DFT results

## Au (gold), pressurized to 4 GPa
PBEsol results
electronic DOS in a window of about ±0.2 eV centered on the Fermi energy: 0.280 states/eV per atom
average vF: 13.45 10⁵ m/s
melting point: 1301 K
measured: Au (Fm-3m) at ambient pressure: melting point = 1064 °C (bulk)

## 3C-barium ruthenate
PBE results
remark: doubtful
electronic DOS in a window of about ±0.2 eV centered on the Fermi energy: 0.564 states/eV per atom
maximum local spin moment: 1.027 μB